1. (11-20) SrTiSb2 surface (R-3m, no. 166), d_slab = 6.2 Å: WC (remark: doubtful: it includes the strain energy of another functional's geometry) surface energy γ 0.85 J m-2
2. In8P6AsSb (Pm, no. 6), neutral phosphorus-site vacancy (site 6 of 6), 32 atoms/cell: r2SCAN mean outward displacement of first-shell atoms from the defect site -0.097 angstrom, maximum host-atom displacement 0.541 angstrom
3. Pb2Sn2SeS2Te (Amm2, no. 38): TASK directionally averaged hole effective mass (harmonic mean) 0.106 mₑ
4. Hf2VS2Se4 (Cm, no. 8): rev-vdW-DF2 average DOS within approximately ±0.2 eV of the Fermi level 0.490 states/eV per atom, electron spin polarization in an energy window around E_F 79.91 %, maximum local spin moment 1.161 μ_B
5. Pt3Al2 (P63/mmc), (0001) surface, 13.0 Å film: HSE12 (remark: doubtful: it includes the strain energy of another functional's geometry) surface energy γ 1.19 J m-2
6. PdSn5 (Fmmm), Co substituting for Pd, 1 in 4: LDA (remark: doubtful: it includes the strain energy of another functional's geometry) substitution energy 1.07 eV
7. La5NS4 (R-3m, no. 166): r²SCAN+D3(BJ) average DOS within approximately ±0.2 eV of the Fermi level 0.466 states/eV per atom
8. Sb4AsTe7 (P-3m1, no. 164), germanium replacing arsenic, 1-in-4 replacement: LDA (remark: doubtful: it includes the strain energy of another functional's geometry) substitution energy -0.46 eV
9. Rh2In5 (C2/m, no. 12): r2SCAN average DOS within approximately ±0.2 eV of the Fermi level 0.289 states/eV per atom
10. Ba3Sc2BiO9 (P-3m1, no. 164), calcium replacing barium (site 2 of 2), 1-in-6 replacement: r2SCAN (remark: doubtful: the result may have an error that comes from the set-up or the analysis) average distance from the dopant site to its 12 nearest neighbors 2.927 angstrom
11. V15Ru (Pm-3m, no. 221), chromium replacing vanadium (site 4 of 4), 1-in-30 replacement: r2SCAN cell length a 5.949 angstrom, average distance from the dopant site to its 8 nearest neighbors 2.537 angstrom, atomic volume change ΔΩ/Ω_0 -0.515 %
12. (0 1 0) K3Na2I5 surface (Immm, no. 71), d_slab = 3.4 Å: PBEsol surface energy γ 0.11 J m-2